stannite CuZn$_2$InSe$_4$, P = 1.5 GPa / DFT-PBE / lattice constant a: 5.752 angstrom / unit-cell edge length c: 11.53 angstrom / calculated density: 5.439 g/cm^3 / mean nearest-neighbour distance: 2.454 angstrom / shortest Se nearest-neighbour distance: 2.413 angstrom / longest Se bond length in the first coordination shell: 2.619 angstrom
CoNi$_3$Si$_8$ in Cmmm, under biaxial strain of +3% in the (001) plane / DFT-PBE / lattice constant a: 7.892 angstrom / cell length b: 11.12 angstrom / unit-cell edge length c: 3.737 angstrom / calculated density: 4.653 g/cm^3 / mean nearest-neighbour distance: 2.351 angstrom / shortest Co nearest-neighbour distance: 2.329 angstrom
In$_6$Te$_7$ in P2$_1$/m, P = 6 GPa / DFT-PBEsol / lattice constant a: 9.491 angstrom / cell length b: 4.192 angstrom / unit-cell edge length c: 17.70 angstrom / calculated density: 7.601 g/cm^3 / mean nearest-neighbour distance: 2.870 angstrom / shortest In nearest-neighbour distance: 2.808 angstrom
TaNbN$_2$ in Pmmn, P = 2.5 GPa / DFT-PBE / lattice constant a: 3.088 angstrom / cell length b: 4.354 angstrom / unit-cell edge length c: 6.376 angstrom / calculated density: 11.69 g/cm^3 / mean nearest-neighbour distance: 2.192 angstrom / shortest Nb nearest-neighbour distance: 2.194 angstrom